Computed values

MgCu8In3 (space group P3m1), Si substituting for In (next to 12 Cu, 3 In and 1 Mg), 1 in 9 by DFT (PBEsol) -> substitution energy E<sub>sub</sub> 0.6 eV
Ba<sub>2</sub>TiRuO<sub>6</sub> (space group No. 65), K<sub>Ba</sub> center, 1 in 6 by DFT (r2SCAN) -> substitution energy E<sub>sub</sub> 3.3 eV
AgBC<sub>4</sub>N<sub>4</sub> (space group No. 215), Al<sub>C</sub> center, 1 in 16 by DFT (PBEsol) -> substitution energy E<sub>sub</sub> 3.2 eV
Cd<sub>5</sub>ZnS<sub>4</sub>Se<sub>2</sub> (space group No. 25), Hg<sub>Cd</sub> center (next to 2 S and 2 Se), 1 in 20 by r2SCAN+SOC (remark: doubtful: it includes the strain energy of another functional's geometry) -> substitution energy E<sub>sub</sub> 1.1 eV
W<sub>2</sub>IrCo (space group No. 123), Ni<sub>Co</sub> center, 1 in 8 by r2SCAN+rVV10 -> substitution energy E<sub>sub</sub> -0.3 eV
Ca<sub>2</sub>Ta<sub>2</sub>O<sub>7</sub> (space group No. 227), Se<sub>O</sub> center (next to 2 Ta), 1 in 28 by MACE-MPA-0 (machine-learned potential) -> substitution energy E<sub>sub</sub> 6.3 eV
ScZr<sub>4</sub>TiSi<sub>4</sub> (space group No. 83), Ge<sub>Si</sub> center, 1 in 16 by vdW-DF2 (remark: doubtful: it includes the strain energy of another functional's geometry) -> substitution energy E<sub>sub</sub> 0.2 eV
Sn5O6 (space group P21/c), N substituting for O (site 2 of 3), 1 in 24 by DFT (r2SCAN) (remark: doubtful: it includes the strain energy of another functional's geometry) -> substitution energy E<sub>sub</sub> 4.5 eV
Hf<sub>3</sub>N<sub>4</sub> (space group No. 12), Lu<sub>Hf</sub> center (site 2 of 2), 1 in 12 by DFT-LDA (remark: doubtful: it includes the strain energy of another functional's geometry) -> substitution energy E<sub>sub</sub> 2.0 eV
AcZnPO (space group P4/nmm), Si substituting for P, 1 in 8 by DFT (PBEsol) -> substitution energy E<sub>sub</sub> 1.7 eV
MnAu4Ag (space group P4/mmm), Mo substituting for Mn, 1 in 4 by rMS-RPBEl (remark: not the ground state; doubtful: it includes the strain energy of another functional's geometry) -> substitution energy E<sub>sub</sub> 2.2 eV
Au<sub>3</sub>CuIn<sub>2</sub> (space group No. 99), Al<sub>In</sub> center (next to 6 Au and 4 Cu), 1 in 8 by DFT (PBEsol) -> substitution energy E<sub>sub</sub> -0.6 eV
tetragonal Cs2PdI2Br4 (space group I4/mmm), Te_Br, 1 in 16 by SevenNet-l3i5 (machine-learned potential) -> substitution energy E<sub>sub</sub> 1.0 eV
Na<sub>2</sub>MnP<sub>2</sub>O<sub>7</sub> (space group No. 2), Cd<sub>Na</sub> center (5-fold site), 1 in 8 by DFT (PBEsol) -> substitution energy E<sub>sub</sub> 3.6 eV
Hf<sub>4</sub>Pt<sub>3</sub>Au (space group No. 6), Hg<sub>Au</sub> center, 1 in 4 by MS0 (remark: doubtful: it includes the strain energy of another functional's geometry) -> substitution energy E<sub>sub</sub> 1.1 eV
ZnO, Pd<sub>Zn</sub> center, 1 in 18 by DFT (r2SCAN) -> substitution energy E<sub>sub</sub> 4.5 eV
Zr2TiSn2Se10 (space group P3m1), Al substituting for Sn (site 1 of 2), 1 in 6 by HSE06+D3(BJ) (remark: doubtful: it includes the strain energy of another functional's geometry) -> substitution energy E<sub>sub</sub> -0.5 eV
stannite Cu<sub>2</sub>HgSiTe<sub>4</sub> (space group No. 121), Ru<sub>Hg</sub> center, 1 in 4 by hybrid DFT (HSE06) (remark: doubtful: it includes the strain energy of another functional's geometry) -> substitution energy E<sub>sub</sub> 2.1 eV
CrSi2-type NbGe<sub>2</sub>, W<sub>Nb</sub> center, 1 in 9 by DFT (r2SCAN) -> substitution energy E<sub>sub</sub> 1.5 eV
In3AsSSe2 (space group Pmn21), Sb substituting for As, 1 in 4 by PET-OMat-S (machine-learned potential) -> substitution energy E<sub>sub</sub> 0.5 eV
ScIrAu2 (space group P4/mmm), La substituting for Sc, 1 in 8 by r2SCAN+SOC (remark: doubtful: it includes the strain energy of another functional's geometry) -> substitution energy E<sub>sub</sub> 1.3 eV
PtCu<sub>3</sub> (space group No. 221), Mg<sub>Pt</sub> center, 1 in 8 by DFT (PBEsol) -> substitution energy E<sub>sub</sub> 0.1 eV
BaCd<sub>2</sub> (space group No. 74), Rb<sub>Ba</sub> center, 1 in 8 by DFT (PBEsol) -> substitution energy E<sub>sub</sub> 1.1 eV
Ta<sub>3</sub>AlC<sub>2</sub> MAX phase, Ge<sub>C</sub> center, 1 in 16 by hybrid DFT (HSE06) -> substitution energy E<sub>sub</sub> 5.2 eV
Ag<sub>2</sub>Cu<sub>3</sub>In (space group No. 156), Ni<sub>Ag</sub> center (site 3 of 4), 1 in 16 by hybrid DFT (HSE06) (remark: doubtful: it includes the strain energy of another functional's geometry) -> substitution energy E<sub>sub</sub> 0.7 eV
Ga5Al3As7Sb (space group Pm), Be substituting for Al (site 1 of 3), 1 in 6 by DFT (PBEsol) -> substitution energy E<sub>sub</sub> 0.8 eV
In<sub>4</sub>Ga<sub>3</sub>As<sub>3</sub>Sb<sub>4</sub> (space group No. 1), P<sub>As</sub> center (next to 4 In), 1 in 6 by DFT (r2SCAN) -> substitution energy E<sub>sub</sub> 0.1 eV
PtCoO2 (space group R-3m), P substituting for O, 1 in 14 by r2SCAN+rVV10 -> substitution energy E<sub>sub</sub> 3.9 eV
A15 V<sub>3</sub>Ir, Zr<sub>V</sub> center, 1 in 24 by PET-OMat-S (machine-learned potential) -> substitution energy E<sub>sub</sub> 0.9 eV
L12 TaRh<sub>3</sub>, Re<sub>Ta</sub> center, 1 in 8 by hybrid DFT (HSE06) -> substitution energy E<sub>sub</sub> 2.9 eV
hexagonal WC (space group P-6m2), Fe substituting for W, 1 in 18 by AM05 (remark: doubtful: it includes the strain energy of another functional's geometry) -> substitution energy E<sub>sub</sub> 1.9 eV
CdAs4 (space group P21/c), Pb substituting for As (4-fold site), 1 in 24 by DFT (PBEsol) -> substitution energy E<sub>sub</sub> 0.6 eV